| Crystal | Symmetry | Case | Theory | Result |
|---|---|---|---|---|
| LaFeSi | P4/nmm | - | MN15-L | density of states within about 0.2 eV of the Fermi level 0.915 states/eV per atom |
| InPd₂Hf | P4/mmm | biaxially strained by -0.8% in the (001) plane | DFT-LDA | density of states within about 0.2 eV of the Fermi level 0.498 states/eV per atom; mean Fermi velocity 4.217 10⁵ m/s; energy relative to the unstrained cell 1.445 meV/atom; mean in-plane stress, positive in tension -1.488 GPa |
| AlGa₂Ni₆ | C2/m | - | HSEsol | density of states within about 0.2 eV of the Fermi level 0.409 states/eV per atom |
| Sn₂NiPd₄Co | Amm2 | in the unit cell of AuPd₄NiSn₂ | DFT (PBEsol) | density of states within about 0.2 eV of the Fermi level 0.840 states/eV per atom; spin polarisation near the Fermi level -46.14 %; largest spin moment on one atom 1.510 μB |
| Zr3Sn | Cmcm | on the lattice of Ti3Sn | DFT (r2SCAN) | density of states within about 0.2 eV of the Fermi level 0.573 states/eV per atom |
| Mn₄ScLuC₄ | F222 | biaxially strained by +3.6% in the (001) plane | hybrid DFT (HSE06) | density of states within about 0.2 eV of the Fermi level 0.325 states/eV per atom; energy relative to the unstrained cell 32.78 meV/atom; mean in-plane stress, positive in tension 13.45 GPa |
| TiFeSb | P63mc | - | DFT (PBEsol) | density of states within about 0.2 eV of the Fermi level 0.796 states/eV per atom; spin polarisation near the Fermi level -59.09 %; largest spin moment on one atom 0.984 μB; magnetocrystalline anisotropy (positive for an easy axis) -0.040 meV/atom; magnetocrystalline anisotropy per volume (positive for an easy axis) -0.397 MJ/m³; orbital moment of the most magnetic element 0.034 μB |
| IrRuY | Imma | - | HLE17 | density of states within about 0.2 eV of the Fermi level 0.898 states/eV per atom |